{"formula": "zinc-blende GaAs", "case": "vacancy–H defect pair (V_As–Hᵢ), charge +1, spin 1/2, about Cs symmetry, nucleus: As with 4 Ga at 2.44 to 2.48 Å, 2.48 Å from the atom with the most spin, mean of 2 alike", "xc": "PBEsol on HSE06 geometries", "remark": "this charge is never the stable one", "quadrupole coupling eQVzz/h of ⁷⁵As [MHz]": 26.8, "net spin on the atom (in its Voronoi cell) [electrons]": 0.033}